Calculated properties

Formula; Space group; Case; Method; Remark; Result
alpha-quartz SiO2; P3221; Te on O's site, charge +1, spin 1/2, about C1 symmetry, nucleus: O with 2 Si at 1.60 to 1.62 Å, 3.07 Å from the atom with the most spin; DFT-HSE06; -; "isotropic part of the ¹⁷O hyperfine tensor -5.79 MHz; ¹⁷O anisotropic hfi parameter (A∥ − a)/2 -3.32 MHz; nuclear quadrupole coupling constant of ¹⁷O -4.97 MHz; electric field gradient asymmetry parameter 0.22; ∫(ρ↑ − ρ↓) dV over the atom's Voronoi cell 0.023 electrons; s-orbital spin population in the atom's PAW sphere 0.001 electrons"
surface obtained by adding 9.1 F atoms per nm² to bare Cu(111); -; recoil ejection of F from the surface, topmost F, bonded to 3 Cu atoms of the slab, initial velocity along the outward normal, 0.66 nm² supercell, T = 0 K; PBEsol on r²SCAN geometries; the same calculation in r2SCAN missed its lab check on differences between elements' cohesive energies; unrelaxed removal energy of neutral F (all atoms fixed) 4.03 eV
non-crystalline In-Ga oxide of metal composition In:Ga = 1:2; -; O atom (bonded to 2 In and 2 Ga at 1.87 to 2.51 Å), pristine, quenched model 5; LAK on r²SCAN geometries; "such values missed their lab check; a learned potential made the glass"; ¹⁷O C_Q 4.38 MHz
silicon carbide (SiC); P6_3mc; cleavage fracture on (10-14) planes, 4H polytype, cleaved between atomic layers 0.16 Å apart, giving one Si-terminated and one C-terminated surface; DFT-r2SCAN; -; "normal traction T_n at rigid opening δ = 1.05 Å 54.7 GPa; normal traction T_n at rigid opening δ = 1.4 Å 30.2 GPa; normal traction T_n at rigid opening δ = 1.9 Å 13.1 GPa; normal traction T_n at rigid opening δ = 2.6 Å 3.13 GPa; normal traction T_n at rigid opening δ = 3.6 Å 0.45 GPa"
hydroxyl-terminated wurtzite ZnO(0001) with bridging OH at a surface density of 5.6 nm⁻²; -; "O atom (in C2H7GaNO; bonded to H and Ga) of the adsorbed product of the step O-Ga(NMe2)2* + H2O → O-Ga(NMe2)(OH)* + HNMe2 (earlier: Ga(NMe2)3 monomer binds at O-H and loses NMe2 as HNMe2), at a coverage of 0.92/nm²"; HSE06 ΔSCF on r²SCAN+rVV10 geometries; "its lab check passed, but had no case like this; the slab has an unscreened polarization field; the slab's own field lowers the top's lines by roughly 0.2 eV against the substrate's; the product may have lower forms"; "binding energy E_b of the oxygen 1s level with respect to the vacuum level of the surface without adsorbates (calibrated to one measured line) 534.32 eV; O 1s binding energy shift relative to the substrate peak 1.20 eV"
clean anatase TiO2(101) surface; -; reaction Ti(OiPr)4 → Ti(OiPr)3* + OiPr* (dissociative adsorption), 1.16 nm² surface cell; RPBE//r²SCAN+rVV10; "r2SCAN+rVV10 missed its lab check on barriers; a higher saddle may lie on the way; crowded by its periodic images; the saddle covers only a later part of the step; the saddle covers only part of the step"; reverse reaction barrier 0.36 eV
amorphous In-Ga-Zn oxide (In:Ga:Zn = 3:1:1); -; O atom (neighbours Zn at 1.94 Å (which has 4 O), Zn at 1.95 Å (5 O), In at 2.08 Å (6 O), In at 2.45 Å (6 O)), defect-free, quenched sample 6, 1 eV broadening, energy scale calibrated to ZnO's measured peak; r²SCAN with half a core hole; "such values missed their lab check; a learned potential made the glass"; "rising-edge energy at 0.25 Mb in the O K-edge absorption spectrum 531.36 eV; normalized first moment of the O K-edge XAS spectrum over 528–548 eV 538.65 eV; position of the 1st of 4 absorption peaks at the O K edge 533.2 eV; O K-edge absorption peak energy (2nd of 4 peaks) 535.4 eV; hν at O K-edge XAS peak 3 of 4 537.6 eV; energy of the 4th of 4 peaks in the oxygen K-edge X-ray absorption spectrum 541.4 eV"
iridium monosilicide (IrSi); Pnma; Co impurity, chemical potentials bounded by the elemental phases or spontaneous vacancy formation, competing compounds not considered; RPBE on r²SCAN geometries; "the same calculation in r2SCAN missed its lab check; this route is in doubt"; "Q (V_Si mechanism, equilibrium, Ir-rich, from the most stable site) 3.30 eV; activation energy for Si-vacancy-mediated diffusion at equilibrium under Si-rich conditions, referenced to the most stable site 7.28 eV"
surface reaction MoOCl4_ads → MoOCl3_ads + Cl_ads on Mo(321) with 5.4 × 10¹⁴ cm⁻² of preadsorbed Si; -; surface cell area 1.11 nm²; RPBE//rev-vdW-DF2; "it may split as it lands; further bonds break past the saddle"; activation energy (E_a) relative to the adsorbed reactant state 0.18 eV
cubic lanthana; -; Si(O) center; DFT-r2SCAN; this charge state isn't settled; "shortest Si–O bond length, q = +3 1.69 angstrom; magnitude of the Si displacement from its lattice site for defect charge +3 2.63 angstrom; shortest Si–O bond length, q = 0 1.82 angstrom; magnitude of the Si displacement from its lattice site for defect charge 0 1.72 angstrom; shortest Si–La bond length, q = -2 2.72 angstrom; magnitude of the Si displacement from its lattice site for defect charge -2 0.99 angstrom"
pristine GaN(10-10); -; ordered monolayer of the amine C6H7N (R-NH2 → RNH2*, R = phenyl), surface density 3.04 molecules per nm², 1 in each cell; rev-vdW-DF2; "this kind of calculation missed its lab check; protons moved, so the layer isn't quite the equation's product"; SAM thickness (uncoated surface's top atom to molecules' top atom, H atoms excluded) 4.2 angstrom
Si-doped t-Hf0.75Zr0.25O2 (P42/nmc, 3.12% Si on cation sites); -; zero stress, one Hf23Zr8SiO64 special quasirandom structure (SQS); DFT-PBEsol; "the same calculation in r2SCAN+rVV10 missed its lab check; the tetragonal cell is distorted, and is tetragonal only on average"; ΔE relative to the polar Pca2_1 phase 13.9 meV per formula unit
SiH2I/RhSi(011) (MnP-type, b < a < c setting, Si-terminated) with 12.6 Si/nm² preadsorbed; -; surface cell area 1.58 nm²; rev-vdW-DF2; the search may have missed a lower arrangement of the layer; "net Bader charge of the adsorbate -0.05 e; ΔΦ_ads 0.02 eV; highest unscaled harmonic adsorbate frequency ω_max 2149 cm^-1"
amorphous In-Ga-Zn oxide (In:Ga:Zn = 2:1:2); -; "O atom (bonded to 2 In and 1 Zn; 2.98 Å from the defect) at an O vacancy holding one H (charge -1; as H on metal; the missing O was bonded to 3 In and 1 Zn; nearest metals In at 1.8 Å, In at 2.2 Å, Zn at 2.2 Å, In at 2.3 Å and Zn at 3.7 Å)"; LAK on r²SCAN geometries; "such values missed their lab check; a learned potential made the glass; it may ionize in a larger cell; metals trap two of the electrons, and in HSE06 such forms are almost never as stable as charge +1"; ¹⁷O C_Q 3.72 MHz
beta-silicon nitride; -; B(Si)–O(N) center, N site surrounded by 3 Si atoms averaging 1.74 Å away, m_tot(q = -1) = 1 μB, m_tot(q = -2) = 0 μB, q = -1 not in its ground-state configuration; HISS; "one charge is never the lowest (negative U); the pair isn't bound at some charges; such values missed their lab check"; "classical (Franck-Condon) emission energy for radiative electron capture at charge -1 0.06 eV; vertical defect-to-conduction-band transition energy, initial charge -2 3.78 eV; E_em^vert (h⁺ capture, initial q = -2) 2.84 eV; vertical optical transition energy for hole ionization at q = -1 6.57 eV"
Ga_As near the HfO2/GaAs(110) interface; -; site 7.3 Å inside GaAs from interface 1, where the upper (110) face of GaAs meets HfO2, with 4 Ga nearest neighbours; DFT-HSE06; "one site in one model; this method missed its lab check"; "E(0/-1) − E_V, with E_V of amorphous HfO2 3.77 eV; depth of the (0/-1) defect level below the conduction band edge of amorphous HfO2 1.78 eV; energy of the -1/-2 transition level relative to the valence-band edge of GaAs 0.67 eV; CTL (-1/-2) depth below the GaAs CBM 0.58 eV; E(-1/-2) − E_V, with E_V of amorphous HfO2 4.07 eV; depth of the (-1/-2) defect level below the conduction band edge of amorphous HfO2 1.49 eV"
oxidation of the Si–Si bond in the silicon cluster model SiF3–SiH(SiH3)2 by aqueous peracetic acid; -; 3 extra explicit H2O, [etchant] = 1 M, multistep oxidation pathway; ωB97M-V/SMD//B3LYP-D4; this method missed its lab check; "gas-phase electronic contribution to ΔG‡ at 25 °C 68.9 kJ mol⁻¹; implicit-solvent correction to the activation free energy at 25 °C -80.5 kJ mol⁻¹; ZPE contribution to ΔG‡ at 25 °C 2.4 kJ mol⁻¹; thermal enthalpy component of the free energy barrier at 25 °C -2.1 kJ mol⁻¹; entropy correction (-TΔS) to the Gibbs activation energy at 25 °C 60.3 kJ mol⁻¹"
shorted FeCAP made of (001)-oriented Pca21 Hf0.5Zr0.5O2 and (111)-oriented, tantalum-terminated TaN electrodes; -; 8 cation planes thick, ordered alloy, rock-salt TaN strained to fit the film, abrupt single-domain model, polarization counted from cubic fluorite, with 1/2 N added for each outermost cation at its top interface, polarized away from the top interface, at the interface that the polarization points away from; r²SCAN+rVV10; "not checked against measurements; an electrode reconstructed"; Δz_max of the film's O beyond its outermost cations 1.67 angstrom
otherwise H-covered Ge(110); -; band of the scissor of BH2 bonded to Ge (one mode per cell) at the reacting site after the step BH3(g) → BH2* + H* (at two bonded surface atoms (bare Ge and bare Ge)), 1.4 nm² cell; r²SCAN+rVV10; "not checked against measurements; the product may have lower forms"; IR intensity per cell with the field normal to the surface 13 km/mol
OH-terminated amorphous InGaZnO4 (6.9 OH nm⁻²); -; reaction O-H* + InCl3 → O-InCl2* + HCl (first ligand exchange), 1.16 nm² supercell; rev-vdW-DF2//r²SCAN+rVV10; "not checked against measurements; a more strongly bound state lies off this path; one patch of a glass that a learned potential made; the gas binds more strongly elsewhere, from where a barrier would be higher"; energy change on reactant adsorption (adsorbed minus separated) -1.98 eV
amorphous Ga-Zn oxide (Ga:Zn = 1:1); -; Ga atom (bonded to 4 O at 1.81 to 1.90 Å) (the higher in coupling of 2 such), defect-free, quenched sample 4; LAK on r²SCAN geometries; "such values missed their lab check; a learned potential made the glass"; gallium-71 quadrupolar coupling C_Q 19.0 MHz
aqueous reaction of water with the SiBN model cluster SiF3-NHBH2 that breaks the Si–N bond; -; 3 additional explicit water molecules, pure water, associative mechanism; DLPNO-CCSD(T)/CBS//B3LYP-D4 plus ωB97M-V/SMD solvation; this method missed its lab check; "free energy of the pre-reaction complex with respect to the isolated reactants at 25 °C 24.9 kJ mol⁻¹; G_rel of the 1st intermediate (adduct, T = 25 °C, referenced to separated reactants) 12.7 kJ mol⁻¹; free energy of the second transition state (3 hydrogen transfers) with respect to the isolated reactants at 25 °C 61.7 kJ mol⁻¹; ΔG of the second intermediate vs. separated reactants (adduct, 25 °C) 20.2 kJ mol⁻¹; Gibbs free energy of the product complex relative to the separated reactants at 25 °C -25.8 kJ mol⁻¹"
MgZnO2 (Pmc21) with 12.5% of the Zn sites occupied by W (2.6×10²¹ cm⁻³); -; ordered alloy, neutral dopant supercell, cell not relaxed after doping (undoped r2SCAN lattice), m site, no spin-orbit; HSE06 on r²SCAN geometries; "not checked against measurements; the host is distorted throughout the cell; another form is close in energy, and other methods may prefer it; the valence band edge is ill-defined"; "mean energy of the lowest majority-spin W d level in the conduction band above the valence band edge 5.65 eV; lowest majority-spin conduction-band W d level, bottom relative to E_VBM 5.50 eV; top of the lowest majority-spin W d level in the conduction band above the valence band edge 5.84 eV; occupied fraction of the lowest W d-derived majority-spin level inside the conduction band 0.0 %; localization on W of the lowest majority-spin W d level in the CB 61 %"
O vacancy close to the Si(001)/Al2O3 interface; -; 6.7 Å into the amorphous Al2O3 from interface 1, the upper (001) face of Si against Al2O3, total charge +1, reaction: H in the O vacancy → the vacancy + H on a nearby anion; DFT-HSE06; "one path at one site in one model; not checked against measurements"; "forward energy barrier 2.31 eV; activation energy of the reverse reaction 0.35 eV; ΔE = E_final − E_initial 1.96 eV"